Simulation summary

compound & symmetry & method & ΔH$_{f}$ [eV per atom] \\
\hline
trigonal ordered Cd$_{0.25}$Hg$_{0.375}$Zn$_{0.375}$S & P3m1, no. 156 & r²SCAN+rVV10 & -0.66 \\